Q: What does B2GP-PLYP-D3(BJ)//ωB97X-D3(BJ) give for the reaction MoOS(g) + e⁻ → MoS⁻(g) + O(g) (remark: not checked against measurements)?
A: The thermochemical threshold Eth(0 K) is 5.17 eV.

Q: What does r2SCAN+rVV10 give for a cluster of 2 tungsten atoms on a (0001)-oriented 4H-SiC substrate passivated with one H per uppermost Si atom (lowest-energy configuration found, surface reaction allowed) (remark: this method missed its lab check; it reacts with the surface, and a lower structure may well be missing)?
A: The energy per atom to break the cluster up completely into isolated adatoms on the surface is 1.50 eV, the E_f/atom, referenced to the bulk metal is 4.03 eV and the binding energy per atom relative to free atoms (positive = bound) is 4.32 eV.

Q: What does B2GP-PLYP-D3(BJ)//ωB97X-D3(BJ) give for gaseous CuI2 (name: copper diiodide) (remark: not checked against measurements; the double hybrid and the other functionals disagree; includes a large, rough spin-orbit shift; a ground state's spin is unsure)?
A: The IP_ad is 7.78 eV.

Task: estimate the ωB97M-V//ωB97X-D3(BJ) result for bond scission of WH⁺ in vacuum leading to separated W⁺ and H (remark: not checked against measurements; includes a large, rough spin-orbit shift).
Answer: energy change on dissociation at 0 K 2.53 eV

Task: estimate the LAK on r2SCAN geometries result for an In atom (bonded to 6 O; 3.56 Å from the defect) at an O vacancy (charge 0; the missing O was bonded to 1 In, 1 Ga and 2 Zn; nearest metals In at 1.7 Å, Ga at 1.7 Å, Zn at 2.4 Å, Zn at 2.8 Å and In at 3.6 Å) in a-InGaZnO4 (remark: such values missed their lab check, which had only other elements; a learned potential made the glass).
Answer: ¹¹⁵In quadrupolar coupling constant C_Q -137 MHz

Q: What does transition-state theory on r2SCAN+rVV10 give for the reaction O-H* + Ru(acac)2(CO)2 → O-Ru(acac)(CO)2* + Hacac (Ru(acac)2(CO)2 = bis(acetylacetonato)dicarbonylruthenium) at a full inhibitor layer of (dimethylamino)trimethylsilane (bound by SiMe3(NMe2) + H* → SiC3H9* + C2H7N; 0.7 per nm²) on methylated amorphous SiO2 with 2.8 × 10¹⁴ Si-CH3/cm² and 1.4 × 10¹⁴ OH/cm² (SiOCH model) (10 Pa gas pressure, 1.45 nm² cell) (remark: not checked against measurements; one patch of a glass that a learned potential made; the slab may have a lower form; with estimated vibrations)?
A: The kB T² d ln k_des/dT for the gaseous product at 250 °C is 1.17 eV, the log10 of the pre-exponential factor for product desorption in s⁻¹ at 250 °C is 18.8 and the log10 k_des (k_des in s⁻¹) for the gaseous product at 250 °C is 7.5.

Q: What does scalar-relativistic r2SCAN give for an isolated system of one neutral titanium atom and one neutral yttrium atom (in the lowest electronic state located)?
A: The energy difference ΔE between the second-lowest and lowest electronic configurations found at a separation of 0.6 Å is 0.49 eV, the energy difference ΔE between the second-lowest and lowest electronic configurations found at a separation of 0.8 Å is 0.92 eV, the energy difference ΔE between the second-lowest and lowest electronic configurations found at a separation of 1 Å is 0.05 eV, the energy difference ΔE between the second-lowest and lowest electronic configurations found at a separation of 1.1 Å is 0.45 eV, the energy difference ΔE between the second-lowest and lowest electronic configurations found at a separation of 1.2 Å is 0.04 eV and the energy difference ΔE between the second-lowest and lowest electronic configurations found at a separation of 1.3 Å is 0.35 eV.

Q: What does r2SCAN + a Boltzmann size-effect model give for B2 RuGa in Pm-3m ((111) top surface, current along [10-1], single crystal with fully diffuse surfaces) (remark: not checked against measurements; its bulk resistivity comes from a calculation that missed its lab check)?
A: The electrical resistivity as a 5 nm thin film at 295 K is 16.6 μΩ-cm, the electrical resistivity as a 10 nm thin film at 295 K is 13.4 μΩ-cm and the electrical resistivity as a 20 nm thin film at 295 K is 11.7 μΩ-cm.

Q: What does HSE06 ΔSCF on r2SCAN geometries give for an In atom (with a share of the trapped electrons; neighbours O at 2.06, 2.14 and 2.19 Å; nearest metal In at 3.07 Å; 3.76 Å from the defect) at interstitial H (charge -1; as a hydroxyl; nearest metals In at 2.6 Å, In at 2.7 Å, In at 2.7 Å, In at 2.8 Å and In at 2.9 Å) in amorphous In-Ga-Zn-O (In:Ga:Zn = 10:1:1) (remark: not checked against measurements; a learned potential made the glass; it may ionize in a larger cell; metals trap two of the electrons, and in HSE06 such forms are almost never as stable as charge +1; without the cell's charged background, about 0.2 eV higher per unit of positive charge)?
A: The In 3d binding energy relative to the average for indium in the defect-free film is -0.34 eV.

Task: estimate the r2SCAN with HSE06 band edges result for a La dopant on a Hf site in HfO2 (hafnium oxide) in #137 (Δμi = 0 for all elements, relative to the elemental phases) (remark: not checked against measurements).
Answer: formation energy with the Fermi level at midgap 1.49 eV and most stable charge state with the Fermi level at midgap -1 e

Q: What does r2SCAN give for BaMg2Ge2 in #139 (after r2SCAN structural relaxation)?
A: The areal ballistic conductance for transport normal to the (001) plane is 0.120 ×10¹⁵ S/m², the areal ballistic conductance for transport normal to the (100) plane is 0.113 ×10¹⁵ S/m², the areal ballistic conductance for transport normal to the (110) plane is 0.120 ×10¹⁵ S/m², the areal ballistic conductance for transport normal to the (101) plane is 0.117 ×10¹⁵ S/m² and the areal ballistic conductance for transport normal to the (111) plane is 0.121 ×10¹⁵ S/m².

Task: estimate the one-shot HSE06 on r2SCAN+rVV10 orbitals and geometries result for a substrate-free ultrathin film of anatase-type TiO2 (parent space group I41/amd, (100) orientation, 4 cation layers) (clean surface) (remark: this method missed its lab check; the k-mesh can miss a band edge).
Answer: ionisation energy from the bulk band edge (mean of both faces) 7.99 eV

Task: estimate the rev-vdW-DF2 result for Al(C2H5)2Br adsorbate on Al-terminated γ-TiAl (110) (remark: this method missed its lab check on binding energies; some starts fell apart, so it may be short-lived).
Answer: ΔG of adsorption at 200 °C and a pressure of 10 Pa, harmonic adsorbate model -0.12 eV, ΔG of adsorption at 300 °C and a pressure of 10 Pa, harmonic adsorbate model 0.17 eV and ΔG of adsorption at 400 °C and a pressure of 10 Pa, harmonic adsorbate model 0.45 eV

Q: What does vdW-DF2 give for SiCl2 on Ru(0001)-(1×1)-H with H in fcc hollow sites (molecularly adsorbed at 0.99 per nm²) (remark: not checked against measurements; a bond of the surface opens)?
A: The adsorption energy (negative if bound) is -1.32 eV.

Task: estimate the HSE06-D3(BJ)//r2SCAN+rVV10 result for the ligand transfer F* + TiCl4 → Cl* + TiFCl3, which hands Cl to a top Zn atom (originally bonded to 4 F and 1 O) on fluorinated wurtzite ZnO(10-10) with 11.9 F/nm² (surface area of 1.34 nm² per cell) (remark: not checked against measurements; the surface is metastable, as it has a lower form).
Answer: net reaction energy including product desorption, relative to the separated reactants -0.84 eV and ΔE_rxn (separated reactants → adsorbed products, before desorption) -0.66 eV

Task: estimate the binary-encounter-Bethe (BEB) theory on Hartree-Fock orbitals with an ωB97M-V threshold result for gaseous Rh(CO)(N2) (name: carbonyl(dinitrogen)rhodium) (remark: not checked against measurements; Hartree-Fock's electronic state may differ from DFT's).
Answer: peak value of the total electron ionisation cross-section Q_ion 10.9 Å² and electron ionization (EI) cross-section peak energy 88 eV

Q: What does transition-state theory with Eckart tunneling on ωB97M-V//ωB97X-D3(BJ) give for the gas-phase oxidative addition IrCl(CO)3 + H2 → IrH2Cl(CO)3 (remark: this method missed its lab check on rates; may be far slower at low pressure)?
A: The log10(k∞/k_coll) at 100 °C is -9.6, the log10(k∞/k_coll) at 200 °C is -8.2, the log10(k∞/k_coll) at 300 °C is -7.4 and the log10(k∞/k_coll) at 400 °C is -6.7.

Q: What does DD-RSH-CAM give for Cr on Si's site in zinc-blende GeSi in F-43m (remark: may be too deep; this method missed its lab check on levels)?
A: The ZPL energy for hole capture by the -1 charge state is 0.61 eV.

Q: What does LAK on r2SCAN geometries give for an H atom (of a hydroxyl; nearest O at 1.005 and 1.66 Å; its O has Ga at 1.89 Å (which has 4 O), Zn at 2.04 Å (5 O)) at interstitial H (charge +1; as a hydroxyl; nearest metals Zn at 2.3 Å, Ga at 2.4 Å, Zn at 2.9 Å, Zn at 3.0 Å and In at 3.0 Å) in amorphous In-Ga-Zn oxide (In:Ga:Zn = 2:1:1) (remark: such values missed their lab check, which had only other elements; a learned potential made the glass; the structure isn't a minimum in HSE06)?
A: The NQCC C_Q for ²H is 0.182 MHz and the ηQ is 0.07.

Task: estimate the harmonic transition-state theory on rev-vdW-DF2 result for *MoO2Cl2 + *H → *MoO2Cl + *HCl over Mo/N-terminated β-phase Mo2N(001) (remark: this method missed its lab check on barriers; probably too high; only an estimate, as no saddle converged).
Answer: log10(kf/s⁻¹) at 200 °C, per site at unit coverages -11.7, log10(kf/s⁻¹) at 300 °C, per site at unit coverages -7.0, log10(kf/s⁻¹) at 400 °C, per site at unit coverages -3.7 and log10 of the reverse reaction rate per site in s⁻¹ at unit coverages and 300 °C 12.0

Q: What does HSE06-D3(BJ)//r2SCAN+rVV10 give for the reaction La* + 3 F* + NMe3(g) → La vacancy + LaF3(NMe3)(g) at a top La atom (originally bonded to 9 F) on (0001) surface of LaF3 (surface area of 1.33 nm² per cell) (remark: not checked against measurements)?
A: The ΔE_overall per atom removed is 4.78 eV.

Q: What does DD-r2SCAN give for a vacancy of N in beta-Si3N4 in P63/m (on the N site with 3 Si neighbours at a mean 1.73 Å, net spin 1 μB at charge +2 and 0 μB at charge +1) (remark: one charge is never the lowest (negative U); such values missed their lab check)?
A: The vertical emission energy for radiative capture of an electron by the defect in charge state +2 is 4.53 eV and the vertical excitation energy from the VBM to the defect level, initial charge state +2 is 2.42 eV.

Q: What does ωB97M-V//ωB97X-D3(BJ) give for gaseous CoCl2(tmeda) (name: dichloro(tetramethylethylenediamine)cobalt)?
A: The proportion of Co 3d character in the extra electron's orbital in the optimised anion structure is 91 %, the proportion of Cl 3p character in the extra electron's orbital in the optimised anion structure is 5 % and the RMS radius of the excess-electron orbital in the relaxed anion is 1.1 Å.

Task: estimate the LAK + defect scattering theory result for antisite Mo on the Al sublattice in Al5Mo in #167 (Al 18e site) (remark: not checked against measurements).
Answer: isotropic average of the dilute-limit defect resistivity per at.% 97.3 μΩ cm per at.%